Simulation summary

- an O vacancy with added N near the interface of amorphous SiO2 on amorphous InGaZnO4, 1.6 Å into the amorphous SiO2 from interface 1: r²SCAN (remark: one site in one model; not checked against measurements) energy gain on capture of a free N atom (positive if bound) without change of the charge state 0 5.79 eV, binding energy of N relative to a free N atom (positive if bound), Fermi level at the VBM of amorphous InGaZnO4 1.35 eV, binding energy with respect to atomic N (positive = exothermic binding) at E_F = E_V + E_g/2 of amorphous InGaZnO4 2.86 eV, E_b(N) at E_F = E_C of a-InGaZnO4 (vs. free N atom, E_b > 0 means bound) 4.79 eV